formula & space group & system & method & remark & maximum zone-center phonon frequency (no LO-TO splitting) [cm⁻¹] \\
\hline
In$_2$Ga$_4$PAs$_5$ & Pmm2 & -2.4% uniaxial strain parallel to [001] & hybrid DFT (HSE06) & without LO-TO splitting & 365 \\
TaCuGe & P6$_3$/mmc & at the lattice parameters of ZrCuGe & DFT (PBEsol) & without LO-TO splitting & 267 \\
Ru$_2$NiAl$_3$ & P-3m1 & under biaxial strain of +1.5% in the (0001) plane & SevenNet-0 (machine-learned potential) & without LO-TO splitting & 279 \\
CsLi2BiBr6 & R-3 & -0.5% biaxial strain in the (10-10) plane & DFT (r2SCAN) & without LO-TO splitting & 247 \\
KErTe$_2$ & R-3m & - & DFT (PBEsol) & without LO-TO splitting & 132 \\
ZnAu$_2$Al & P4/mmm & - & DFT (PBEsol) & without LO-TO splitting & 250 \\
TiAs & P-6m2 & under biaxial strain of -3% in the (0001) plane & DFT (PBEsol) & without LO-TO splitting & 304 \\
ordered Ge$_{0.2}$Si$_{0.8}$ & I-4m2 & - & PET-OMat-S (machine-learned potential) & without LO-TO splitting & 491 \\